Calculated properties

## NbTi2W3N6 (P3m1)
PET-OMAD-S (machine-learned potential) results
cell volume per atom: 10 Å3/atom

## HfZrTi2Si8 (Cm)
r2SCAN meta-GGA results
cell volume per atom: 15 Å3/atom